RPBE on rescaled r2SCAN geometries gives a free-standing 0.58 nm diameter [10-10] nanowire of NbSi2 [P6222] (15 atoms per repeat, as Nb5Si10, 300 K, current along the wire) (remark: not checked against measurements; partly reconstructed from the ideal cut) a ballistic Landauer conductance of 0.974 G₀, a G_ballistic/A of 0.282 ×10¹⁵ S/m², an area-normalized ballistic conductance relative to bulk of 0.824 and a fraction of bulk conductivity at the same constant scattering time of 0.378.
DD-r2SCAN gives a pair made of an aluminum substitutional and a zinc substitutional (AlSi–ZnSi) in Si (net spin moment: 1 μB for charge 0, 0 μB for charge -1) (remark: depends on the cell's size; such values missed their lab check) an E(q = 0, Req of q = -1) − E(q = 0, Req of q = 0) of 0.02 eV, a Huang–Rhys S of the final charge state 0 after a vertical transition at the geometry of charge state -1 of 1.2, an accepting-mode phonon energy ħΩ for charge state 0, along the 0/-1 configuration coordinate of 21 meV, an E(q = -1, Req of q = 0) − E(q = -1, Req of q = -1) of 0.04 eV, a Huang–Rhys S of the final charge state -1 after a vertical transition at the geometry of charge state 0 of 1.6 and an accepting-mode phonon energy ħΩ for charge state -1, along the 0/-1 configuration coordinate of 27 meV.